Within r2SCAN meta-GGA, a (001)-oriented PbFCl-type calcium fluorochloride surface (terminated by Cl over Ca) is found to have a surface energy γ of 0.1 J/m^2.